Crystal, Symmetry, Case, Theory, Remark, Result
a-InGaZnO (In:Ga:Zn = 4:1:1), -, "In atom (bonded to 6 O; 3.75 Å from the defect) at an O vacancy (charge +2; the missing O was bonded to 2 In and 1 Ga; nearest metals Ga at 2.2 Å, In at 2.3 Å, In at 2.4 Å, Zn at 3.0 Å and In at 3.0 Å)", DFT-r2SCAN, "such values missed their lab check, which had only other elements; a learned potential made the glass; includes a lasting rearrangement of the glass; the sign means little, as η is near 1", ¹¹⁵In quadrupolar coupling constant C_Q 184 MHz; EFG asymmetry parameter η 0.95
wurtzite GaN, P63mc, "Li on Ga's site next to Zn on Ga's site, net spin 2 μB at charge -1 and 1 μB at charge -2", r2SCAN + one-dimensional multiphonon theory with HSE06 coupling, "the pair isn't bound at some charges; from an extrapolated curve; near or past the s-wave limit, so it only shows fast capture; such values missed their lab check badly, and real capture can be far faster", "direct non-radiative multiphonon capture cross-section for holes at 300 K, defect initially in charge state -2 1.4e-14 cm²"
zinc-blende Si₀.₅Ge₀.₅, -, "palladium incorporated on the silicon sublattice, an ordered alloy, charge +1, spin 1/2, about C3v symmetry, nucleus: Si with 4 Ge at 2.40 Å, 5.99 Å from the atom with the most spin, mean of 3 alike", DFT-HSE06, sensitive to the k-mesh; the isotropic part lacks core polarization, smallest-magnitude principal value of the ²⁹Si hyperfine tensor -5.58 MHz; ²⁹Si principal hyperfine coupling constant (intermediate in magnitude) -5.84 MHz; ²⁹Si principal hyperfine coupling constant of largest magnitude -11.4 MHz
reaction NH* → H* + N* on Sc/Si-terminated ScSi(010) (axes c < a < b), -, -, RPBE//rev-vdW-DF2, not checked against measurements, ΔE of reaction with adsorbates at infinite separation 0.01 eV
sphalerite (ZnS), -, "silver–hydrogen defect pair (Ag_Zn–Hᵢ), most favourable atomic arrangement for each defect charge", DD-r2SCAN, the pair may not be bound; not checked against measurements, "P_min (q = -2, EF at VBM), lowest principal value of the elastic dipole tensor Pij (P > 0 for expansion) 5.0 eV; elastic dipole tensor, middle principal component, q = -2, EF at VBM, positive if the defect expands the lattice 6.4 eV; largest eigenvalue of the defect force-dipole tensor at charge -2, with the Fermi level at the valence band edge (positive when the defect expands the lattice) 7.9 eV"
gaseous Co(allyl)(CO)2, -, name: (allyl)dicarbonylcobalt, G0W0@ωB97X-D3(BJ)//ωB97X-D3(BJ), not checked against measurements, "binding energy of occupied level 7 counted down from the HOMO, degenerate levels counted once 14.6 eV; binding energy of occupied level 8 counted down from the HOMO, degenerate levels counted once 15.0 eV; binding energy of occupied level 9 counted down from the HOMO, degenerate levels counted once 15.6 eV; binding energy of occupied level 10 counted down from the HOMO, degenerate levels counted once 15.8 eV; binding energy of occupied level 11 counted down from the HOMO, degenerate levels counted once 16.7 eV; binding energy of occupied level 12 counted down from the HOMO, degenerate levels counted once 18.6 eV"
amorphous oxide of In and Zn in the atomic ratio 1:2, -, "O atom (bonded to 2 In and 2 Zn; 3.35 Å from the defect) at an O vacancy holding one H (charge -1; as H on metal; the missing O was bonded to 3 In and 2 Zn; nearest metals In at 1.8 Å, Zn at 2.1 Å, In at 2.3 Å, In at 2.8 Å and Zn at 2.9 Å)", DFT-r2SCAN, "not checked against measurements; a learned potential made the glass; it may ionize in a larger cell; metals trap two of the electrons, and in HSE06 such forms are almost never as stable as charge +1; without the cell's charged background, about 0.2 eV higher per unit of positive charge; with the core hole its sign may differ", initial-state O 1s binding energy relative to the average for oxygen in the defect-free film 0.23 eV; initial-state chemical shift of the O 1s XPS binding energy from the same atom's defect-free value 0.27 eV
amorphous HfO₂ with 6.7 F atoms/nm², -, "surface Hf atom (bonded to 2 O and 5 F; 1.9 Å below the adsorbate-free surface's top heavy atom) beside intact adsorbed HfCl4, areal coverage of 0.84 per square nanometer", PBEsol ΔSCF on r2SCAN+rVV10 geometries, "its lab check passed, but had no case like this; one small patch, and a learned potential made the glass; the surface is metastable, as it has a lower form; a bond of the surface opens; less sure for a transition metal in a compound", ΔBE(Hf 4f7/2) vs. the substrate peak 1.50 eV
amorphous oxide of In and Zn in the atomic ratio 5:1, -, "O atom (bonded to 4 In at 2.12 to 2.54 Å), melt-quench model no. 5, without defects", LAK on r2SCAN geometries, such values missed their lab check; a learned potential made the glass, ¹⁷O quadrupole coupling constant (C_Q) 2.74 MHz
reaction N2H4* → 2 NH2* on Mo(321) precovered with 1.2 PhEt per nm², -, "1.67 nm² cell, PhEt: ethylbenzene", harmonic transition-state theory on optB88-vdW//rev-vdW-DF2, the same calculation in rev-vdW-DF2 missed its lab check on clean surfaces' barriers; any barrier to entering the layer is left out, "log10 of the probability of reaction per impinging gas molecule at 300 °C, provided the layer does not block it 0.0"
Si₂Cl₆(ads) on clean Pd(111), -, "coverage 0.95 per nm², reacted: split into SiCl3 (on Pd), 2 × Cl (on Pd) and SiCl (on Pd), 1 Si-Si and 2 Si-Cl bonds opened", r2SCAN+rVV10, this method missed its lab check; other products may be lower, "adsorption energy with surface reaction, referenced to the gas-phase molecule (exothermic negative) -4.71 eV"
cubic In₂O₃ (space group Ia-3) in which Bi replaces 1.56% of the In atoms (4.8×10²⁰ cm⁻³), -, "ordered array of neutral impurities, 6 nearest-neighbor O, pure host's r2SCAN lattice, local symmetry -3, spin-orbit coupling neglected", TASK on r2SCAN geometries, "not checked against measurements; another form is close in energy, and other methods may prefer it; one dopant per cell can't show mixed charge states", ratio of free-carrier concentration in the host bands to dopant concentration 0.00
TaN, P-62m, "P trapped at a vacancy of Ta, the lowest of the inequivalent Ta sites, P next to 3 N", RPBE on rescaled r2SCAN geometries, "not checked against measurements; the small cell strains the interstitial, raising its energy; includes the vacancy's move to another kind of site", "binding energy Eb between the vacancy and the P interstitial (zero-point vibrations omitted, positive if binding is favourable) 3.04 eV; zero-point-corrected vacancy binding energy E_bind of interstitial P (ZPE from r2SCAN, positive when binding is favorable) 3.06 eV"
pre-reactive complex for the silylation reaction MoCl₄ + Si₂Cl₆ → Mo(SiCl₃)Cl₃ + SiCl₄ in the gas phase, -, triplet electronic state, ωB97X-D3(BJ), -, molar entropy at 298 K and 1 bar referenced to the isolated reactants -159.2 J/(mol K); r(Mo–Cl) for the extra bond linking the two reactants 2.80 Å; order of the additional molybdenum-chlorine bond between the two reacting species from Mayer analysis 0.28; total Hirshfeld charge of the reactant 1 fragment -0.13 e; α minus β electron population on the first reactant's atoms 1.98
gas-phase reaction Cu(hfac)(CNMe) → Cu(hfac) + CNMe, -, "CNMe: methyl isocyanide, hfac: hexafluoroacetylacetonato", a collision-limit estimate on r2SCAN-D4//PBE0-D3(BJ), not checked against measurements, upper-limit estimate of log10(k∞ / s⁻¹) at T = 200 °C -7.8; upper-limit estimate of log10(k∞ / s⁻¹) at T = 300 °C -3.3; upper-limit estimate of log10(k∞ / s⁻¹) at T = 400 °C -0.2
vapor-phase conversion of HfCl₄ and In(CH₃)₃ into Hf(CH₃)Cl₃ and In(CH₃)₂Cl by exchange of ligands, -, -, transition-state theory with Eckart tunneling on ωB97M-V//ωB97X-D3(BJ), "not checked against measurements; overstated, as the saddle lies below the reactants", common logarithm of the high-pressure limiting rate coefficient in cm³ molecule⁻¹ s⁻¹ at 100 °C -12.6; common logarithm of the high-pressure limiting rate coefficient in cm³ molecule⁻¹ s⁻¹ at 200 °C -13.0; common logarithm of the high-pressure limiting rate coefficient in cm³ molecule⁻¹ s⁻¹ at 300 °C -13.3; common logarithm of the high-pressure limiting rate coefficient in cm³ molecule⁻¹ s⁻¹ at 400 °C -13.5
CO adsorbed on Si-terminated Mo3Si(110) precovered with 17.0 O per nm², -, 1.35 nm² cell, RPBE//rev-vdW-DF2, the same calculation in rev-vdW-DF2 missed its lab check on clean surfaces; the surface itself rearranges; the layer rearranges into a lower form than its reference; the search may have missed a lower arrangement of the layer; may include a further rebuilding of the surface, adsorption energy (negative values indicate binding) -0.36 eV; change in adsorption energy relative to the clean surface (positive = weaker binding) 0.93 eV
amorphous Ga-Zn oxide (Ga:Zn = 2:1), -, "Zn atom (bonded to 4 O; 2.99 Å from the defect) at an O vacancy (charge +2; the missing O was bonded to 2 Ga and 1 Zn; nearest metals Zn at 1.8 Å, Ga at 2.1 Å, Ga at 2.6 Å, Zn at 3.0 Å and Ga at 3.3 Å)", HSE06 on r2SCAN geometries, "such values missed their lab check; a learned potential made the glass; the sign means little, as η is near 1", ⁶⁷Zn C_Q -20.5 MHz
monoclinic ZrO₂, P2₁/c, "chromium incorporated on the zirconium sublattice, charge -2, spin 2, about C1 symmetry, nucleus: O with 1 Cr at 2.12 Å and 3 Zr at 2.14 to 2.25 Å, 2.12 Å from the atom with the most spin", r2SCAN on HSE06 geometries, in a test radical the isotropic part was over 25% off the all-electron value, ¹⁷O A_iso -0.04 MHz; uniaxial hyperfine constant b of the oxygen-17 nucleus (A∥ = a + 2b) -0.73 MHz
MgO, Fm3̄m, "fluorine–scandium defect pair (F_O–Sc_Mg), charge +1, spin 1/2, about C2v symmetry, nucleus: F with 5 Mg at 2.08 to 2.24 Å and 1 Sc at 2.26 Å, part of the defect, 2.26 Å from the atom with the most spin", DFT-HSE06, in a test radical the isotropic part was over 25% off the all-electron value, ¹⁹F hyperfine A-tensor eigenvalue with the smallest absolute value -22.1 MHz; principal fluorine-19 hyperfine coupling of intermediate magnitude -24.5 MHz; largest-magnitude principal value of the ¹⁹F hyperfine tensor 70.8 MHz; core-polarization contribution to the isotropic ¹⁹F hyperfine constant -15.9 MHz
oxygen vacancy near the Al₂O₃/In₀.₅Ga₀.₅As(110) interface, -, "4.2 Å into the amorphous Al2O3 from interface 2, the lower (110) face of In0.5Ga0.5As against Al2O3, at a site bonded to 3 Al", HISS, one site in one model; includes a wider rearrangement of the stack; a lower structure may be missing; the same calculation in HSE06 missed its lab check, "effective electron correlation energy, U_eff, of the defect in charge state +1 -0.74 eV"
CoAl, Pm3̄m, "compressed along the [111] axis, cell otherwise free to relax", DFT-r2SCAN, past the first instability in r2SCAN, transverse strain ε⊥ orthogonal to [11̄0] and the load under an applied compressive strain of 30% 7.2 %
gaseous SnF4(AsH3), -, name: (arsine)tetrafluorotin, binary-encounter-Bethe (BEB) theory on G0W0 levels//ωB97X-D3(BJ), not checked against measurements, electron energy at the ionization cross section maximum 94 eV
a-InGaZnO (In:Ga:Zn = 1:1:2), -, "O atom (bonded to 1 In and 2 Ga; 3.18 Å from the defect) at an O vacancy (charge 0; the missing O was bonded to 1 Ga and 2 Zn; nearest metals Zn at 1.6 Å, Ga at 1.6 Å, Zn at 2.1 Å, Zn at 3.3 Å and Ga at 3.3 Å)", HSE06 on r2SCAN geometries, such values missed their lab check; a learned potential made the glass; includes a lasting rearrangement of the glass, ¹⁷O quadrupole coupling constant (C_Q) 6.15 MHz
ZnF₂ (110) with one ZnF₂ unit added, -, "ligand transfer F* + SiCl4 → Cl* + SiFCl3, which hands Cl to the added Zn atom (originally bonded to 5 F), simulation cell with a 1.65 nm² cross-section parallel to the surface", r2SCAN+rVV10, this method missed its lab check on barriers; a barrierless path may exist, ΔE‡ relative to the adsorbed state 0.17 eV; energy of the transition state relative to the isolated reactants -0.64 eV; reverse barrier from the adsorbed products 0.74 eV
the third transition state in the aqueous cleavage of the Si-Si bond of Si(OH)3-SiF3 (a cluster model of silicon) by F⁻, -, "3 further explicit waters, etchant at 1 mol/L, associative path; at this point: Si-O forms and H transfer", B3LYP-D4/C-PCM, -, interatomic distance r(Si-Si) for the bond to the departing group 4.103 Å; magnitude of the imaginary frequency ν‡ 1109 cm-1
8-formula-unit BaZrO₃ perovskite supercell with 1 C substituted for Zr, -, "stress-free, space group Cm, pseudocubic axes a ≤ b ≤ c", DFT (LDA), the same calculation in PBEsol on the r2SCAN+rVV10 structure missed its lab check, optical relative permittivity parallel to a 4.63; ε∞ along b 4.67; ε^∞_cc 4.67
SiO2 on Si(001) (model 2), -, "Si dangling bond (backed by three Si, a model of the Pb1 centre) with added F near the interface, 1.1 Å into the Si from interface 2", DFT-HSE06, one site in one model; shallow levels aren't counted; a lower structure may be missing, defect charge stable across the Si bandgap 0.00 e
amorphous In-Ga oxide (In:Ga = 1:5), -, "O atom (neighbours Ga at 1.88 Å (which has 5 O), Ga at 1.91 Å (4 O), Ga at 2.00 Å (4 O); 2.5 Å from the defect) at interstitial H (charge -1; as H on metal; nearest metals Ga at 1.6 Å, Ga at 2.3 Å, Ga at 2.4 Å, Ga at 2.8 Å and Ga at 3.0 Å)", HSE06 on r2SCAN geometries, such values missed their lab check; a learned potential made the glass; usually not the lowest form at this charge, ¹⁷O quadrupole coupling constant (C_Q) 4.92 MHz; EFG asymmetry parameter η 0.89
H interstitial in amorphous In-Ga-Zn-O (In:Ga:Zn = 1:3:2), -, -, DFT-HSE06, "a learned potential made the glass; not checked against measurements; the RPA puts such levels lower in energy; some of its traps are shallow in r2SCAN, and may ionise in a larger cell", "site-to-site variation (standard deviation) of the +1/-1 level, after any energetically favourable hop at each charge 0.18 eV"
centrosymmetric orthorhombic (Pbcn) HfO₂ with Si dopants on 6.25% and Sn dopants on 6.25% of the metal sites, -, "fully relaxed Hf₂₈Si₂Sn₂O₆₄ supercell, one special quasi-random structure", DFT-PBEsol, not checked against measurements, "pseudocubic lattice parameter, shortest axis 4.874 Å; intermediate edge length of the pseudocubic cell 5.140 Å; longest pseudocubic lattice constant 5.632 Å"
HfZrO4, Pc, "Y on Zr's site next to Y on Zr's site, polar orthorhombic phase, Hf and Zr in alternate (001) planes, charge -1, spin 1/2, about C1 symmetry, nucleus: Zr with 7 O at 1.98 to 2.27 Å, 3.09 Å from the atom with the most spin", DD-PBE0 on HSE06 geometries, this charge is never the stable one; the isotropic part is numerically unsure by about 3 MHz; the isotropic part lacks core polarization, isotropic component of the ⁹¹Zr hyperfine tensor 2.45 MHz